Calculated properties

amorphous InGaZnO4, Zn atom (bonded to 3 O; to 5 O without the defect; 2.45 Å from the defect) at an O vacancy (charge +2; the missing O was bonded to 1 In and 3 Zn; nearest metals Zn at 2.2 Å, In at 2.2 Å, Zn at 2.4 Å, Zn at 2.5 Å and Zn at 3.3 Å) by r²SCAN (remark: such values missed their lab check; a learned potential made the glass) => ⁶⁷Zn quadrupolar coupling constant C_Q 51.9 MHz, EFG asymmetry parameter η 0.42